Within rev-vdW-DF2, TiSiTe (P4/nmm, tetragonal) is found to have a magnetization M of 0.00 μB/atom.
KGaGe2O6 (C2221) was studied in r²SCAN, where its magnetization M equals 0.00 μB/atom.